First-principles data

Ni4Co2FeMn [Pmm2, #25], +2% uniaxial strain along [100] by PBE => unit cell dimension a 3.646 Å, b-axis lattice constant 4.964 Å, c 4.993 Å, D_calc 8.515 g cm⁻³, mean nearest-neighbour (NN) spacing 2.471 Å, d_min(Co–first shell) 2.453 Å
Zn2In2O5 [P63/mmc], +3% biaxial strain in the (0001) plane by PBEsol => unit cell dimension a 3.538 Å, c 22.19 Å, D_calc 6.078 g cm⁻³, mean nearest-neighbour (NN) spacing 2.039 Å, d_min(O–first shell) 1.953 Å, maximum first-shell bond length around oxygen 2.149 Å [lab value: unstrained Zn2In2O5 ((1,2)-type, P63/mmc): a = 3.376, c = 23.15 Å]
Zr2SrBaO6 [Amm2, #38] by PBEsol => unit cell dimension a 8.309 Å, b-axis lattice constant 5.877 Å, c 5.894 Å, D_calc 5.808 g cm⁻³, mean nearest-neighbour (NN) spacing 2.207 Å, d_min(Sr–first shell) 2.689 Å
Ti2ZrN3 [P-3m1, #164] by PBEsol => unit cell dimension a 3.060 Å, c 7.492 Å, D_calc 6.258 g cm⁻³, mean nearest-neighbour (NN) spacing 2.145 Å